Computed values

reaction Rh(CH2CHCH2)(CO)2* → Rh(CH2CCH2)(CO)2* + H* on Si-terminated MnP-type RhSi(011) (axes b < a < c) precovered with 12.6 H per nm², surface cell area 1.58 nm² by r2SCAN+rVV10//rev-vdW-DF2 (remark: the same calculation in rev-vdW-DF2 missed its lab check on clean surfaces' barriers; the layer rearranges into a higher form than its reference, and a lower one may exist; the barrier may be too low, as DFT didn't follow the whole path) → intrinsic activation energy of the surface step, from the adsorbed reactant 2.13 eV, E_TS relative to the gas-phase reactant 0.29 eV, change in transition-state energy from the clean surface, with both energies relative to the gas 1.48 eV
(0001)-oriented wurtzite-type ZnO between Re(0001) electrodes at zero bias, 8 cation planes thick, hcp Re strained to fit the film, single domain by RPBE on r2SCAN+rVV10 geometries (remark: the same calculation in HSE06 missed its lab check; an interface reacted; a band edge is near the Fermi level in r2SCAN+rVV10, so carriers may spill into the film) → Φ_n (P pointing away from the interface) -0.90 eV, Schottky barrier for electrons Φ_Bn (P toward the contact) -0.13 eV, depth of the valence-band maximum below the electrode Fermi level (P away from the interface) 1.81 eV, p-type Schottky barrier with polarisation pointing towards the interface 1.04 eV